Calculated properties

Crystal & Symmetry & System & Method & Remark & Result \\
\hline
amorphous HfO2 with 6.7 F per nm² & - & band of the Hf-F stretch of F bonded to two Hf (mixed with the skeletal bend at Hf bonded to four F and three O; 2 modes per cell), 1.2 nm² cell & r2SCAN+rVV10 & not checked against measurements; one small patch, and a learned potential made the glass; less sure, as it couples to atoms that were held & infrared intensity (per cell, field normal to the surface) 54 km/mol \\
first intermediate of Si-N bond cleavage by H3PO4 in the silicon nitride cluster model SiF3-NHSiH3 in water & - & 3 further explicit waters, etchant at 1 mol/L, associative path; at this point: adduct & B3LYP-D4/C-PCM & - & Si-N distance (bond to the leaving group) 1.708 Å; Si-O distance (new bond) 1.704 Å; angle between the new bond and the bond to the leaving group 124 degrees \\
wurtzite InN & - & P_i & HSE06 + a hydrogenic model with r2SCAN's band mass & an unsure finite-size correction; a lower state may be missing; this method missed its lab check & transition level above valence band (+4/+3) 0.59 eV; transition level below conduction band (+4/+3) 0.09 eV; transition level above valence band (+3/+2) 0.63 eV; transition level below conduction band (+3/+2) 0.05 eV; transition level above valence band (+2/+1) 0.66 eV; transition level below conduction band (+2/+1) 0.02 eV \\
the reaction CH3CH* → CH2CH* + H* on Ni/Si-terminated NiSi(010) (axes b < a < c) & - & - & RPBE//rev-vdW-DF2 & the barrier may be too low, as DFT didn't follow the whole path & activation barrier from the adsorbed reactant 1.27 eV \\
dissociative electron attachment to gas-phase GaBr3(CO) giving GaBr2(CO)⁻ (a weakly bound complex of fragments) + Br & - & - & ωB97M-V//ωB97X-D3(BJ) & not checked against measurements & thermochemical threshold energy at 0 K 0.37 eV \\
amorphous SiO2 with 4.1 OH per 100 Å² of surface & - & reaction EtOH → OEt* + H* (by O-H scission, opening one of the surface's Si-O bonds; EtOH = ethanol), 1.45 nm² supercell & HSE06-D3(BJ)//r2SCAN+rVV10 & r2SCAN+rVV10 missed its lab check on barriers; a lower path may exist; one patch of a glass that a learned potential made; the slab has a lower form & activation barrier (from the adsorbed state) 1.46 eV; transition-state energy (relative to the separated reactants) 0.45 eV \\
gas-phase reaction Si2Cl6 → SiCl4 + SiCl2 & - & - & optB88-vdW//PBE0-D3(BJ) & not checked against measurements & reaction enthalpy at 298 K 128.9 kJ/mol \\
a free-standing (111) film of 3 cation layers cut from polar orthorhombic (Pca21) ZrO2 & - & polar axis c, with 4 H2O taken up on each face per 46 Å² cell & one-shot HSE06 on r2SCAN+rVV10 orbitals and geometries & not checked against measurements & energy of the crystal that it was cut from relative to the bulk monoclinic (P21/c) phase 62.4 meV per cation \\
amorphous InGaZnO4 of low density (5.24 g/cm³) & - & O atom (bonded to 1 In, 1 Ga and 1 Zn; 2.59 Å from the defect) at an O vacancy holding one H (charge +1; as H on metal; the missing O was bonded to 1 Ga and 2 Zn; nearest metals Ga at 1.9 Å, Zn at 2.1 Å, Zn at 2.2 Å, Zn at 3.0 Å and Ga at 3.0 Å) & r2SCAN & not checked against measurements; a learned potential made the glass; includes a lasting rearrangement of the glass; without the cell's charged background, about 0.2 eV higher per unit of positive charge; with the core hole its sign may differ & initial-state O 1s binding-energy shift (relative to its element's mean in the defect-free film) 0.09 eV; initial-state O 1s binding-energy shift (relative to the same atom without the defect) 0.07 eV \\
aqueous etch step in which HF breaks the Si-N bond of Si(OH)2-NH in silicon nitride modeled as the ring cluster Si(OH)2NH(SiH2NH)2 & - & extra explicit waters: 3, etchant: 1 M, mechanism: associative & PBE0-D3(BJ)/SMD//B3LYP-D4 & this method missed its lab check & Gibbs energy of the reactant complex relative to the separated reactants (25 °C) 22.1 kJ/mol; Gibbs energy of the first transition state relative to the separated reactants (Si-F forms, 25 °C) 44.6 kJ/mol; Gibbs energy of the intermediate relative to the separated reactants (adduct, 25 °C) -4.1 kJ/mol; Gibbs energy of the second transition state relative to the separated reactants (Si-N breaks, 25 °C) 0.7 kJ/mol; Gibbs energy of the product complex relative to the separated reactants (25 °C) -43.0 kJ/mol \\
antiparallel PtSe2/HfS2 heterobilayer with AbC AcB stacking (PtSe2 on top) & - & stacking notation starts at the bottom, capitals mark anions, common in-plane lattice imposed on the layers & optB86b-vdW & not checked against measurements & valence band maximum relative to the vacuum above -5.705 eV; conduction band minimum relative to the vacuum above -5.275 eV \\
cubic CsTe2O6 & Fd-3m & r2SCAN-optimized geometry & r2SCAN + Boltzmann transport with a constant mean free path & this method missed its lab check; its Fermi surface is small, so slight doping could change this greatly; the mean Hall coefficient's sign depends on the scattering that is assumed; the bands' parts of the mean Hall coefficient nearly cancel, so unequal scattering could change even its sign & ordinary weak-field Hall coefficient at 295 K (negative if electron-like) 46.7 ×10⁻¹⁰ m³/C \\
the gas-phase dissociation GaMe2(OEt)⁻ → GaMe2⁻ + OEt & - & - & ωB97M-V//ωB97X-D3(BJ) & not checked against measurements; a structure keeps a stray imaginary mode; the ion is at best metastable & dissociation energy at 0 K 3.02 eV \\
clean Mo(110) compared with amorphous SiO2 with an OH density of 4.1 nm⁻² & - & initial uptake of Mo(CO)6 after the inhibitor pivalic acid (100 Pa; a full layer wherever it stays), precursor partial pressure 10 Pa & transition-state theory on optB88-vdW//r2SCAN+rVV10 (no better than guessing on published processes) & r2SCAN+rVV10 missed its lab check on sticking probabilities; first steps on ideal surfaces, not a film's selectivity; one patch of a glass that a learned potential made; the slab has a lower form; this approach missed its lab check on selectivity; uptake on Mo(110) is rough & log10 of the uptake rate on Mo(110) over that on SiO2 (250 °C) -11.2 \\
amorphous Si2N2O & - & reaction Si-O + HF → Si-F + H-O of one molecule with one Si-O bond, at one 1.64 Å bond picked as typical, with the attacked Si bonded to 1 O and 3 N, and the leaving O to 2 Si at an angle of 122° to the bond & r2SCAN+rVV10 & barely checked against measurements; a learned potential made the glass; other bonds change too; probably about 0.2 eV too low, to judge by coupled cluster on molecules; the highest of 2 saddles; the attacked bond doesn't fully break; a higher saddle may lie on the way & transition-state energy (relative to the free gas and the empty glass) 1.50 eV; activation barrier (from the molecule's lowest state beside the bond) 1.57 eV \\
amorphous Ga-Zn oxide (Ga:Zn = 1:1) & - & O atom (neighbours Ga at 1.81 Å (which has 4 O), Ga at 1.84 Å (3 O), Zn at 2.03 Å (5 O); 3.06 Å from the defect) at an O vacancy holding one H (charge 0; as H on metal; the missing O was bonded to 2 Ga and 1 Zn; nearest metals Ga at 1.8 Å, Ga at 2.0 Å, Zn at 2.4 Å, Ga at 3.6 Å and Ga at 3.7 Å) & LAK on r2SCAN geometries & not checked against measurements; a learned potential made the glass; this form is never the stable one in HSE06 & isotropic ¹⁷O hyperfine coupling -43.8 MHz; principal ¹⁷O hyperfine value (smallest in size) -32.8 MHz; principal ¹⁷O hyperfine value (middle in size) -33.2 MHz; principal ¹⁷O hyperfine value (largest in size) -65.4 MHz \\
pair of neutral Pd and Bi atoms in vacuum & - & lowest-energy electronic state found & scalar-relativistic r2SCAN & - & energy of the next electron configuration found above the lowest (0.6 Å apart) 0.20 eV; energy of the next electron configuration found above the lowest (0.7 Å apart) 0.63 eV; energy of the next electron configuration found above the lowest (0.9 Å apart) 0.03 eV; energy of the next electron configuration found above the lowest (1.1 Å apart) 0.35 eV; energy of the next electron configuration found above the lowest (1.2 Å apart) 0.82 eV; energy of the next electron configuration found above the lowest (1.3 Å apart) 0.39 eV \\
gas-phase reaction AlCl2(NMe2) → AlHCl2 + MeN=CH2 & - & - & transition-state theory on ωB97M-V//PBE0-D3(BJ) & not checked against measurements; the saddle lies below the separated products & log10 of the high-pressure rate constant in s⁻¹ (200 °C) -5.0; log10 of the high-pressure rate constant in s⁻¹ (300 °C) -1.8; log10 of the high-pressure rate constant in s⁻¹ (400 °C) 0.5 \\
O vacancy in the near-interface region of amorphous Al2O3 on (001)-oriented bixbyite In2O3 & - & located in bixbyite-type In2O3 at a distance of 2.4 Å from interface 1 & r2SCAN & one site in one model; shallow levels aren't counted & stable charge across the gap of bixbyite In2O3 2 e \\
RuO4* dissociation to RuO3* + O* on O/Ru(0001) with an initial coverage of 5.9 O atoms/nm² & - & surface cell area 1.02 nm² & r2SCAN+rVV10//rev-vdW-DF2 & the same calculation in rev-vdW-DF2 missed its lab check on clean surfaces' barriers; no saddle was found on the path; the clean surface's value is doubtful & energy of the proposed path's top less that on the clean surface, both relative to the gas 1.22 eV \\
the reaction Al(CH2CHCH2)(N(CH3)2)* → Al(CH2CHCH2)* + N(CH3)2* on Al/Ir-terminated IrAl(110) & - & - & r2SCAN+rVV10//rev-vdW-DF2 & this method puts whole depositions too far uphill & reaction energy (each species adsorbed separately) 0.58 eV \\
gas-phase reaction Pt(CH3)2(cod) → Pt(cyclo[CH2CH2CHCHCH2CHCHCH])(CH3) + CH4 & - & cod: 1,5-cyclooctadiene & rev-vdW-DF2//PBE0-D3(BJ) & the same calculation in ωB97M-V missed its lab check on main-group barriers; a bond opens before this saddle, over an unknown barrier & activation enthalpy at 298 K (one step) 214.5 kJ/mol \\
P21/c Hf0.5Zr0.5O2 with 12.5% of the cations replaced by Ga, charge-balanced by O vacancies at 3.12% site concentration & - & coherent with the (111) plane of the polar phase at -2% biaxial strain, in its own most stable orientation, one SQS supercell (Hf14Zr14Ga4O62) & r2SCAN+rVV10 & not checked against measurements; the monoclinic phase is strongly distorted & shortest edge of the pseudocubic cell 5.044 Å; middle edge of the pseudocubic cell 5.119 Å; longest edge of the pseudocubic cell 5.321 Å \\
wurtzite GaN doped with 8.33% Y on the cation sites & - & (0001)-oriented film at -1% epitaxial strain, biaxial, one Ga44Y4N48 special quasirandom structure, uniform switching through the hexagonal layered (h-BN-type) phase & r2SCAN & the same calculation in r2SCAN+rVV10 missed its lab check; real films switch at far lower fields & intrinsic coercive field from the path's steepest slope (forward) 43.3 MV/cm; intrinsic coercive field from the path's steepest slope (backward) 43.5 MV/cm \\